Task: estimate the PBE result for double perovskite Cs2AgSbCl6 (Fm-3m) (-1% uniaxial strain along [001]).
Answer: density 3.697 g/cm³, mean distance to the nearest neighbour 2.907 Å, shortest distance from Sb to its first shell of neighbours 2.673 Å, longest distance from Sb to its first shell of neighbours 2.678 Å and mean transverse strain 0.365 %

Q: What does PBEsol give for Zn3SSe2 (P3m1) (-0.5% uniaxial strain along [1-100])?
A: The volume is 21.3 Å³ per atom.

Task: estimate the LDA result for LuScAl₂O₆ (Imm2).
Answer: calculated smallest direct gap 3.738 eV

Task: estimate the LDA+SOC result for a free-standing 2D crystal of Bi₂SeTe₂.
Answer: calculated smallest direct gap 0.440 eV

Q: What does HSE06@PBE give for LaLuO₃ (C2/m)?
A: The calculated smallest direct gap is 5.783 eV.
Experimentally, LaLuO3 (perovskite, Pnma) has an optical gap of 5.6 eV.

Task: estimate the LDA result for TaTe₄ (P4/mcc) (remark: doubtful: it includes the strain energy of another functional's geometry).
Answer: formation energy -0.22 eV per atom

Q: What does PBEsol give for Rb₂Zr₂O₅ (P4/mmm)?
A: The elastic constant C33 is 102.8 GPa, the elastic constant C44 is 35.91 GPa, the Poisson's ratio (Hill average) is 0.306, the longitudinal speed of sound in a polycrystal is 5.450 km/s, the transverse speed of sound in a polycrystal is 2.883 km/s and the elastic Debye temperature is 377.2 K.

Q: What does PET-MAD-S 1.6 (machine-learned potential) give for MgZnSe₂ (P3m1) (-1.6% biaxial strain parallel to (0001)) (remark: without LO-TO splitting)?
A: The highest zone-center phonon is 304 cm⁻¹.

Task: estimate the PBEsol result for Ru₂Nb₃N₅ (R3̄m) (external pressure of 12 GPa).
Answer: density of states within about 0.2 eV of the Fermi level 0.354 states/eV per atom

Q: What does RPBE give for MnSe (P63/mmc) (+3.6% biaxial strain in the (11-20) plane) (remark: not the ground state)?
A: The magnetic moment is 2.08 μB per atom.

Q: What does PET-MAD-S 1.6 (machine-learned potential) give for MgPbO3 (R3c) (at 5 GPa)?
A: The volume is 11.6 Å³ per atom.

Task: estimate the PET-OMAD-S (machine-learned potential) result for 2H-CuInO2 (P63/mmc) (+3.6% shear strain between [11-20] and [0001]).
Answer: lowest optical phonon at the zone centre (negative if imaginary) 37.80 cm⁻¹